Formula  System  Theory  Remark  Theoretical band gap [eV]
Cr4S3OBr4  2D slab, +0.5% biaxial strain in its plane  HSE03  doubtful: the step to a band edge, which was taken from another method's bands, may not hold here  1.8